DFT results

Task: estimate the r2SCAN+rVV10 result for SiF2 adsorbed on bare Ge(100), with buckled dimers (p(2×2)) (coverage 0.78 per nm², intact).
Answer: shortest bond from adsorbate Si to surface Ge 2.44 Å and largest change in Si-F bond length on adsorption -0.009 Å